PBEsol + Landauer transport run on Ni substituting for Cu at the Σ5 (310)[001] symmetric tilt grain boundary in θ-CuAl2, GB solute coverage = 2.2 atoms nm⁻² (remark: the same calculation in r2SCAN missed its lab check on pure metals' clean boundaries; may include another fault beside the boundary; may not be converged) finished: solute contribution to the specific grain boundary resistance = 0.024 fΩ m², areal resistance = 0.471 fΩ m², mean electron reflectivity = 31.0 %, Landauer–Büttiker conductance per unit area = 0.6596 ×10¹⁵ S/m²
r2SCAN on HSE06 geometries run on diamond-cubic Ge [Fd-3m], interstitial vanadium (V, which isn't a vacancy), at the measured lattice, charge +1, spin 2, about Td symmetry, nucleus: Ge with 4 Ge at 2.45 Å, 6.33 Å from the atom with the most spin, mean of 24 alike (remark: a mean over unlike nuclei or directions; the isotropic part lacks core polarization) finished: isotropic component of the germanium-73 hyperfine tensor = -0.62 MHz, ⁷³Ge dipolar hyperfine constant T (A∥ = a_iso + 2T) = -0.04 MHz